PBE0-D3(BJ)//ωB97X-D3(BJ) run on gas-phase abstraction by OH from Rh(EtCp)(CO)2 giving Rh(cyclo[C(CHCH3)CHCHCHCH])(CO)2 and H2O (remark: the same calculation in ωB97M-V missed its lab check on transition metals' reaction enthalpies) finished: enthalpy change of the reaction at 298 K = -127.9 kJ mol⁻¹
PBEsol ΔSCF on r²SCAN geometries run on 4H-CSi, chlorine-on-carbon substitution complexed with an oxygen interstitial, 4H polytype, charge -1, on the C site with 4 Si at 1.89 Å, atom: Cl with 4 Si at 2.08 to 2.55 Å and 1 O at 2.31 Å, part of the defect (remark: such values missed their lab check, which had only other elements) finished: Cl 2p core-level binding energy shift relative to substitutional Cl on the C site in charge state +3 = -3.35 eV
HSE06 run on ordered Hf0.5Zr0.5O2 (Pc, No. 7), yttrium-on-zirconium substitution, polar orthorhombic phase, Hf and Zr in alternate (001) planes, charge 0, spin 1/2, about C1 symmetry, nucleus: O with 2 Hf at 2.11 to 2.16 Å, 1 Y at 2.38 Å and 1 O at 2.39 Å, with the most spin (remark: a lower, rearranged state exists) finished: smallest-magnitude principal value of the ¹⁷O hyperfine tensor = 52.2 MHz, oxygen-17 hyperfine interaction tensor eigenvalue with the middle absolute value = 53.5 MHz, largest-magnitude principal value of the ¹⁷O hyperfine tensor = -254 MHz, core-polarization contribution to the ¹⁷O isotropic hyperfine coupling constant = 87.6 MHz
PBEsol run on hydroxylated (-111) surface of monoclinic HfO2 with 2.3 terminal OH/nm² and 2.3 bridging OH/nm², band of the Hf-O stretch of OH bonded to two Hf (mixed with the bend of OH bonded to two Hf; the higher in wavenumber of 2 such; one mode per cell) at the reacting site after the step O-H* + HfBr4 → O-HfBr3* + HBr, 1.3 nm² surface cell (remark: not checked against measurements; the product may have lower forms; less sure, as it couples to atoms that were held) finished: out-of-plane IR intensity per cell = 0.4 km/mol
r²SCAN+rVV10 run on amorphous Y2O3, reaction Y-O + HCl → Y-Cl + H-O of one molecule with one Y-O bond, at one 2.27 Å bond picked for a low product, with the attacked Y bonded to 7 O, and the leaving O to 4 Y at angles of 93°, 123° and 133° to the bond, in the product (remark: a learned potential made the glass; other bonds change too; the molecule falls apart with no barrier; the attacked bond doesn't fully break) finished: separation between the Y under attack and the departing O = 2.29 angstrom, distance between the attacked Y and the Cl of the molecule = 2.90 angstrom, separation between the incoming molecule's Cl and the transferred H = 4.07 angstrom, d(O_leaving–H_transferred) = 0.98 angstrom
r²SCAN + Kubo-Greenwood on PBEsol geometries run on NiSi (Pnma, No. 62), zirconium atoms randomly occupying silicon lattice sites, Si-site fraction 6%, overall site fraction 3.1/100, no phonons, direction-averaged (remark: many defects may have changed form on relaxing) finished: residual resistivity ρ_0 = 78.1 micro-ohm cm, ρ_res/c (c = defect concentration) = 25 μΩ cm per % of sites
HSE06 run on interstitial-type O defect near the interface of an orthorhombic HfO2(100) layer on non-crystalline SiO2, 0.1 Å into the orthorhombic HfO2 from interface 1, bonded to 1 Hf + 1 O at charge +1, bonded to 1 Hf + 1 Si at charge -2 (remark: one site in one model) finished: net spin magnetic moment in charge state -1 = 1 Bohr magnetons, nearest-neighbor distance of the O atom, to Si, charge state -1 = 1.777 angstrom, IAO charge on the oxygen atom (q = -1) = -0.51 e, highest Hirshfeld atomic spin density, on O, q = -1 = 0.79 Bohr magnetons
HSE06-D3(BJ)//r²SCAN+rVV10 run on amorphous SiO2 with 4.1 OH per nm², reaction O-H* + O-GeBr3* → (O)2GeBr2* + HBr (later ligand exchange; following O-H* + GeBr4 → O-GeBr3* + HBr; the grafted Ge is bonded to one O of the surface), 1.45 nm² cell (remark: one patch of a glass that a learned potential made) finished: E_LUMO − E_vac of the slab after reaction, with any gaseous byproduct removed = -2.99 eV
r²SCAN+rVV10 run on amorphous InGaZnO4 with an OH coverage of 6.9 nm⁻², etch step *Zn + *OH + HF(g) + NH3(g) → *Zn-F + H2O(g) + NH3(g) (HF turning OH into H2O, with NH3 as the proton's relay, with its F going to Zn), 1.16 nm² supercell (remark: not checked against measurements; a higher saddle may lie on the way; one patch of a glass that a learned potential made; the saddle covers only a later part of the step; the surface is metastable, as it has a lower form) finished: barrier height measured from the initial state of the reaction path = 0.05 eV, E_TS − E_separated reactants = -1.82 eV
HSE06 run on ordered Ga0.75Al0.25P (P-43m, No. 215), arsenic-on-gallium substitution, chemically ordered alloy finished: (+2/+1) double donor level above the valence band = 0.84 eV, (+2/+1) double donor level below the conduction band = 1.44 eV, (+1/0) donor level above the valence band = 1.25 eV, (+1/0) donor level below the conduction band = 1.03 eV
PBEsol ΔSCF on HSE06 geometries run on Al2O3 on In0.5Ga0.5As(001) (As-term.), O atom (bonded to 3 Al at 1.82 to 1.90 Å; 2.4 Å from the defect's centre; 3.5 Å into the amorphous Al2O3 from the interface) at an O vacancy (charge 0; 2.8 Å into the amorphous Al2O3 from the interface) in a stack (remark: atoms' shifts narrowly missed their lab check; one small model of the interface; the alloy is an ordered stand-in) finished: ΔE_B(O 1s) relative to the same atom in the defect-free system = -0.08 eV, initial-state component of the O 1s CLS vs. the same atom in the defect-free cell = 0.12 eV, contribution of final-state screening to the oxygen 1s XPS shift compared with the same atom without the defect = -0.20 eV
HSE06-D3(BJ)//r²SCAN+rVV10 run on Ge(111), with one H on each top Ge atom, etch step (*Ge)GeCl3 + Cl2(g) → *GeCl + GeCl4(g) (Cl2 breaking the last Ge-Ge back bond; once the site has reacted with 2 HCl), 1.25 nm² cell (remark: its k-points omit Γ, so the gap may be too wide; may include the relief of strain in an etched pit) finished: theoretical post-step slab gap (thin slab, incl. surface states, free of gaseous products) = 1.89 eV, highest occupied orbital energy ε_HOMO of the slab relative to E_vac (post-step, any volatile product removed) = -5.14 eV, vacuum-referenced energy of the slab's lowest unoccupied state after reaction and desorption of any volatile product = -3.25 eV
HISS run on diamond cubic Si (Fd-3m), Au on Si's site next to Ga on Si's site, net spin 1 μB at charge -1 and 0 μB at charge -2 (remark: this method missed its lab check) finished: (-1/-2) double acceptor level above the valence band = 1.31 eV, (-1/-2) double acceptor level below the conduction band = 0.11 eV
optB86b-vdW on r²SCAN geometries run on B2Ti (P6/mmm, No. 191), zirconium diffusion by exchange with a vacancy, Ti-site species + V_Ti pair, chemical-potential range cut off by elemental precipitation or spontaneous vacancies, stability against other compounds not imposed (remark: the same calculation in r2SCAN missed its lab check; may not be converged with the cell's size; diffusion in real samples may be far faster) finished: diffusion activation energy at the equilibrium vacancy concentration under Ti-rich conditions = 11.50 eV, diffusion activation energy at the equilibrium vacancy concentration under B-rich conditions = 8.21 eV
HSE06 run on Cl on O's site in amorphous In-Zn oxide (In:Zn = 1:5), at an O site originally bonded to Zn at 1.96 Å, Zn at 1.99 Å, Zn at 2.01 Å, Zn at 2.09 Å (remark: a learned potential made the glass; not checked against measurements; one site in one model; one of its charges may have a lower form; the ion has left its site, so it's more like an interstitial near a neutral vacancy; includes a lasting rearrangement of the glass) finished: (+1/-1) transition level below the conduction band = -1.27 eV
binary-encounter-Bethe (BEB) theory on G0W0 levels//ωB97X-D3(BJ) run on gaseous SiCpF2, name: (cyclopentadienyl)difluorosilicon (remark: not checked against measurements) finished: total EI cross section (70 eV) = 16.4 Å², total EI cross section (100 eV) = 16.2 Å², total EI cross section (200 eV) = 13.2 Å², total EI cross section (500 eV) = 7.98 Å², total EI cross section (1000 eV) = 4.89 Å²
TASK on r²SCAN geometries run on bulk ZnTe (F-43m) in which Sb substitutes for 6.25% of the Te (N_Sb = 1.1×10²¹ cm⁻³), neutral dopants in a periodic supercell, lattice constants fixed at the undoped r2SCAN+rVV10 values, without SOC (remark: the same calculation in HSE06 missed its lab check) finished: blue shift of the absorption edge = 0.264 eV
LAK on r²SCAN geometries run on amorphous In-Ga oxide (In:Ga = 1:2), O atom (bonded to 2 In and 1 Ga at 1.84 to 2.17 Å), defect-free, quenched sample 5 (remark: such values missed their lab check; a learned potential made the glass) finished: oxygen-17 quadrupolar coupling C_Q = 4.74 MHz
r²SCAN-D4//ωB97X-D3(BJ) run on formation of V(N(CH3)2)3(SiH3) and HN(CH3)2 from V(N(CH3)2)4 and SiH4 in the gas phase (remark: not checked against measurements) finished: enthalpy change of the reaction at 298 K = 84.0 kJ mol⁻¹
r2SCAN run on diffusion of the pair of substitutional Zr and a vacancy on Si sites along the (114)[1-10] symmetric tilt grain boundary in C11b WSi2 (remark: not checked against measurements) finished: activation energy for migration along [1-10] = 3.90 eV, activation energy for migration along [22-1] = 5.89 eV, migration barrier along the easiest direction, referenced to bulk = 2.14 eV
r2SCAN run on Ir (Fm-3m, No. 225), (111) cleavage through a layer of interstitial H, 1 H per primitive in-plane unit cell (planar density 15.63 × 10¹⁴ cm⁻²), electrically neutral cell, fracture plane between layers 2.22 Å apart, H inside the crystal before fracture finished: net Bader charge of hydrogen = -0.03 e, d_min(H-Ir) = 1.772 angstrom
HISS run on rutile SnO2 (P42/mnm), Zn on Sn's site, net spin 2 μB at charge 0 and 1 μB at charge -1 (remark: the same atoms are lower as another defect; such values missed their lab check) finished: E(q = 0, R_eq of q = -1) − E(q = 0, R_eq of q = 0) = 1.40 eV, S_HR in charge state 0, from the geometry of charge state -1 = 45, effective phonon energy ħΩ in charge state 0, along the 0/-1 configuration coordinate = 27 meV, E(q = -1, R_eq of q = 0) − E(q = -1, R_eq of q = -1) = 1.45 eV, S_HR in charge state -1, from the geometry of charge state 0 = 43, effective phonon energy ħΩ in charge state -1, along the 0/-1 configuration coordinate = 30 meV
r2SCAN run on KTaO3 (Pm-3m), cubic perovskite structure, in shear on (110) along [1-10], other stresses relaxed (remark: past the first instability in r2SCAN) finished: ε_⊥ (normal to the slip plane) at shear strain γ = 1.4% = 0.0 %, ε_⊥ (normal to the slip plane) at shear strain γ = 3.5% = 0.2 %, ε_⊥ (normal to the slip plane) at shear strain γ = 7% = 0.7 %, ε_⊥ (normal to the slip plane) at shear strain γ = 10.5% = 1.6 %, ε_⊥ (normal to the slip plane) at shear strain γ = 14% = 2.8 %, ε_⊥ (normal to the slip plane) at shear strain γ = 17.5% = 4.3 %
ωB97M-V/SMD//B3LYP-D4 run on third intermediate in the aqueous cleavage of the Si-N bond of SiF3-N(CH3)SiH3 (a cluster model of SiCN) by acid hydrolysis with H3O⁺, 3 further explicit waters, etchant at 1 mol/L, associative path; at this point: adduct finished: Wiberg bond index (WBI) for the Si-N bond to the departing group = 0.45, IAO charge on the central Si atom = 2.01 e, IAO charge q(N) of the leaving atom = -0.79 e, Wiberg bond order of the new Si–O bond = 0.70